Simulation summary

Q: What does DD-r²SCAN give for the Vac_Mg–Sc_Mg pair in MgO (No. 225) (energetically preferred configuration in each charge state) (remark: not checked against measurements)?
A: The relaxation volume (charge 0) is 5.4 Å³.

Q: What does PBEsol give for Se-for-anion substituted Pca21 ZrO2, 1.56% of the anion sites (Zr32O63Se simulation cell under stress-free conditions, homogeneous 180° switching through the Pbcm structure with oxygen crossing the metal-atom planes) (remark: the same calculation in r2SCAN+rVV10 missed its lab check; real films switch at far lower fields)?
A: The intrinsic coercive field from the path's steepest slope (forward) is 12.5 MV/cm and the intrinsic coercive field from the path's steepest slope (backward) is 12.5 MV/cm.

Task: estimate the HSE06 result for Ga vacancy near the pseudomorphic Al0.5Ga0.5N/GaN(0001) interface (GaN side of interface 2, the N-face (000-1) of GaN facing Al0.5Ga0.5N, 1.6 Å in, 4 N neighbours) (remark: one site in one model; this method missed its lab check).
Answer: vertical level above valence band of GaN (charge -1 to -2) 2.42 eV, relaxation energy after the vertical transition (charge -1 to -2) 0.65 eV, vertical level above valence band of GaN (charge -2 to -1) 1.21 eV, relaxation energy after the vertical transition (charge -2 to -1) 0.56 eV and mass-weighted displacement ΔQ between the charge states (-1/-2) 1.6 amu^½ Å

Task: estimate the r²SCAN+rVV10 result for XeF2 adsorbed on fluorinated bixbyite Y2O3(111), with 3.1 bridging F per nm² (coverage 0.52 per nm², intact) (remark: at best metastable, as a reacted form is lower in r2SCAN+rVV10).
Answer: shortest bond from adsorbate F to surface Y 2.42 Å and largest change in Xe-F bond length on adsorption 0.070 Å

Task: estimate the CCSD(T) with measured sublimation enthalpies result for the reaction Ru(CH2CHCHCH2)(PhEt)(g) + 4 CH3OH(g) → Ru(s) + 6 C2H4(g) + 4 HCHO(g) (PhEt: ethylbenzene).
Answer: reaction enthalpy at 298 K 4.99 eV

Q: What does HSE06 give for H interstitial in low-density amorphous InGaZnO4 (5.24 g/cm³) (168-atom supercell, sample 2, EF at the CBM, referenced to ½H2) (remark: a learned potential made the glass; not checked against measurements)?
A: The formation energy at the most stable site (charge -1, as a hydroxyl beside two trapped electrons) is 0.05 eV.

Task: estimate the BEEF-vdW on rev-vdW-DF2 geometries result for an ordered monolayer of the carboxylic acid C11H5F17O2 (R-COOH → RCOO* + ½ H2, R = 1H,1H,2H,2H-perfluorodecyl) on unmodified copper (110) (grafting density 3.72 molecules/nm², 2 per simulation cell) (remark: not checked against measurements).
Answer: work function of the uncoated surface 4.65 eV

Q: What does r²SCAN molecular dynamics give for one impact of a neutral 5 eV F atom on bare silicon (100) with p(2×2) dimer buckling (normal incidence, aimed 0.1 Å from the topmost Si atom, impact parameters 0.10 Å to top-layer Si and 1.82 Å to Si lying 1.4 Å below the top, slab temperature 0 K) (remark: the total energy wasn't well conserved; one trajectory, not a mean)?
A: The greatest recoil energy of any of the slab's Si atoms is 9.26 eV.

Q: What does LC-ωPBE-D3(BJ)/SMD//B3LYP-D4 with no outer waters and a literature proton hydration energy give for the aqueous equilibrium [Sb(OH)3] + Br⁻ + H⁺ ⇌ [SbBr(OH)2(H2O)] (remark: not checked against measurements, and ωB97M-V/SMD's mean absolute error on binding constants is 9.3 log units)?
A: The log10 of the equilibrium constant at 25 °C is 4.9.

Task: estimate the HSE06 on r²SCAN geometries result for an O atom (bonded to 3 In and 1 Ga; 3.99 Å from the defect) at an O vacancy holding two H (charge 0; as two H on metals; the missing O was bonded to 3 Ga; nearest metals Ga at 1.9 Å, Ga at 2.3 Å, Ga at 2.4 Å, Ga at 2.9 Å and Ga at 3.0 Å) in a-InGaO (In:Ga = 1:2) (remark: such values missed their lab check; a learned potential made the glass).
Answer: quadrupole coupling C_Q of ¹⁷O 4.66 MHz

Task: estimate the r²SCAN+rVV10 result for α-In2Se3-type AlGaSSe2 monolayer, atomic planes Se/Al/S/Ga/Se from bottom to top (the polar form is the one with its fourfold metal below, in a form with one fourfold metal, as in the polar form, but sheared, on its own relaxed lattice) (remark: not checked against measurements; the polar form has no barrier to reversal).
Answer: energy relative to the polar form -6.41 meV per 5-atom cell

Q: What does DD-r²SCAN give for Mo_Al in α-Al2O3 (spin state with total moment 3 μB for defect charge 0 and 2 μB for defect charge -1) (remark: such values missed their lab check)?
A: The relaxation energy (charge 0, from the geometry of charge -1) is 1.28 eV, the Huang Rhys factor (charge 0, from the geometry of charge -1) is 17, the effective phonon energy (charge 0, along the 0/-1 configuration coordinate) is 69 meV, the relaxation energy (charge -1, from the geometry of charge 0) is 1.14 eV, the Huang Rhys factor (charge -1, from the geometry of charge 0) is 15 and the effective phonon energy (charge -1, along the 0/-1 configuration coordinate) is 66 meV.

Task: estimate the rev-vdW-DF2 on r²SCAN+rVV10 geometries result for one strontium atom on an unsupported 1T-HfSe2 monolayer with two selenium vacancies, one on each side, at the closest possible distance (remark: the same calculation in r2SCAN+rVV10 missed its lab check; the empty opening is metastable).
Answer: binding energy (at its deepest site, against the free atom, positive if bound) 2.80 eV, energy relative to the free atom (at the transition state for passing through) -1.39 eV, energy relative to an adatom on the pristine sheet (at its deepest site) 0.36 eV and energy relative to an adatom on the pristine sheet (at the transition state for passing through) 1.76 eV

Task: estimate the rev-vdW-DF2 on r²SCAN+rVV10 geometries result for the reaction Si-O + H2S → Si-SH + H-O of one molecule with one Si-O bond in FSG (SiOF) with 7 at.% F (modeled as Si36F8O68) (lowest identified by screening such bonds) (remark: barely checked against measurements; the glass is a bond-switching model; probably about 0.2 eV too low, to judge by coupled cluster on molecules).
Answer: transition-state energy (relative to the free gas and the empty glass) 1.20 eV

Task: estimate the harmonic transition-state theory on r²SCAN+rVV10//rev-vdW-DF2 result for the reaction MoOCl4* → MoOCl3* + Cl* on Mo(321) precovered with 7.2 Cl per nm² (1.11 nm² cell) (remark: the same calculation in rev-vdW-DF2 missed its lab check on clean surfaces' barriers; the saddle has no imaginary mode on a rigid slab; the layer rearranges into a higher form than its reference, and a lower one may exist; any barrier to entering the layer is left out; may be too fast, as any rise to the separated fragments isn't counted).
Answer: log10 of the reaction probability per collision from the gas (300 °C, if the layer doesn't block it) 0.0

Task: estimate the rev-vdW-DF2 result for MoO2Br2 adsorbed on (112)-oriented, Si-terminated tetragonal MoSi2 after prior adsorption of 6.5 Br atoms/nm² (slab area 1.24 × 10⁻¹⁴ cm² per cell) (remark: this method missed its lab check on clean surfaces; the surface itself rearranges; it may split as it lands; the layer has a lower arrangement that the search missed).
Answer: adsorption energy (negative if bound) -1.93 eV